DFT results

* Cs3TbY2S6 in C2/m: r2SCAN+rVV10 average electron effective mass 0.48 m_e
* CsPmMnBr6 in P312: r2SCAN+U+rVV10 average electron effective mass 1.30 m_e